DFT results

1. CF4 adsorbed on bare Rh(111), coverage 1.01 per nm², intact: r2SCAN+rVV10 shortest nonbonded F···Rh distance between adsorbate F and surface Rh 3.17 angstrom, largest adsorption-induced change in C-F bond length -0.003 angstrom